Computed values

1. TiF4 (space group C2/c): r2SCAN+rVV10 VB1–VB2 splitting 0.00 eV
2. orthorhombic Ir3Ga (space group Imm2): r2SCAN lightness in the CIE L*a*b* color space 82, redness (a*) 2, color parameter b* -1, CIELAB chroma C* 2
3. monoclinic La5Pd5Au2 (space group C2/m): r2SCAN C_abs/V of a small sphere in water (400–700 nm) 19 μm²/μm³, C_abs/V of a small sphere in water (700–1350 nm) 7.3 μm²/μm³
4. trigonal KTl3Co2Cl8 (space group P-3m1): r2SCAN+U+rVV10 DOS-weighted average of E − E_VBM over occupied Co 3d states -2.68 eV, number of electrons in occupied 3p states per Cl atom 5.6, DOS-weighted average of E − E_VBM over occupied Cl 3p states -1.71 eV
5. orthorhombic Ca2Ni2In (space group Cmmm): r2SCAN Ca-site Vzz -1.97 ×10²¹ V/m², EFG asymmetry (Ca) 0.77, Ca quadrupolar coupling constant CQ (absolute value) 1.95 MHz, max. NQR freq. (Ca) 0.391 MHz, Ni-site Vzz 0.96 ×10²¹ V/m², EFG asymmetry (Ni) 0.32
6. CaNi4Ir (space group Cmmm): r2SCAN logarithmic derivative of the magnetic moment with respect to volume 3.62, hydrostatic bulk modulus 141 GPa
7. trigonal BaGaNpO6 (space group P312): r2SCAN shifted to the HSE06 gap RI (long-wavelength limit) 2.02, clamped-ion dielectric permittivity ε(∞) 4.09, refractive index n (λ = 589 nm) 2.10, zero-frequency electronic birefringence Δn(0) 0.104, Δn(589 nm) 0.124, Abbe number 16
8. SrFeF5 (space group Immm): HSE06 computed minimum direct band gap 5.00 eV
9. triclinic C10H15Br2N3Zn (space group P-1): r2SCAN+rVV10 shifted to the HSE06 gap threshold energy for direct absorption of 1 per micrometer 3.67 eV, computed absorption onset relative to the band gap 0.09 eV, threshold energy for direct absorption of 10 per micrometer 3.95 eV, direct contribution to the absorption coefficient at 589 nm 0.00 per μm, ideal solar conversion efficiency of a 0.5 micron thick PV cell without phonon-assisted absorption 0.6 %
10. trigonal PbBiOsO6 (space group P-31c): r2SCAN Os spin moment magnitude (with SOC) 0.46 μB, total spin mag. moment incl. SO coupling 0.90 μB per formula unit
11. orthorhombic Pt5Cu2Al (space group Pbam): r2SCAN spectral reflectance R(λ) at 450 nm 60 %, spectral reflectance R(λ) at 550 nm 65 %, spectral reflectance R(λ) at 633 nm 68 %, spectral reflectance R(λ) at 650 nm 69 %
12. orthorhombic Ba2AuSe (space group Pmmn): HSE06 computed bandgap 0.00 eV